crystal, space group, case, theory, remark, specific surface energy [J/m²]
Mg5In4Al, "P4/mmm, tetragonal", "(110) face, 6.8 Å thick film", MS-PBEl, doubtful: it includes the strain energy of another functional's geometry, 0.7
CuGe2As3, Cc, "(010) surface, 17.8 Å film", PBEsol+D3(BJ), doubtful: it includes the strain energy of another functional's geometry, 1.1
CaLaAsSe, "R3m, rhombohedral", "(11-20) face, 6.4 Å thick film", optB88-vdW, doubtful: it includes the strain energy of another functional's geometry, 1.2
Ru2ZnAl3, "P4/mmm, tetragonal", "(101) face, 11.7 Å thick film", HISS+SOC, doubtful: it includes the strain energy of another functional's geometry, 2.6
Pb3Sn2S2Se3, "R3m, rhombohedral", "(11-20) face, 4.2 Å thick film", r²SCAN+rVV10+SOC, doubtful: it includes the strain energy of another functional's geometry, 0.3
Mg2Zn3S5, "Imm2, orthorhombic", "(100) face, 5.8 Å thick film", r²SCAN, -, 0.6
TiRhCu, "I4mm, tetragonal", "(110) face, 6.7 Å thick film", r²SCAN+SOC, doubtful: it includes the strain energy of another functional's geometry, 1.9
Mg2YPd4Al, "R-3m, rhombohedral", "(11-20) face, 6.8 Å thick film", HSE06, doubtful: it includes the strain energy of another functional's geometry, 1.1
Fe2PdNi, "I4/mmm, tetragonal", "(100) face, 3.6 Å thick film", PBEsol, -, 2.3
VWMoGe6, "Fmm2, orthorhombic", "(100) face, 4.6 Å thick film", PBEsol, -, 1.7
Ga2AlN3, C2221, "(110) surface, 8.5 Å film", r²SCAN, -, 3.7
RbLiCl2, P4/nmm, "(100) surface, 4.7 Å film", r²SCAN, -, 0.2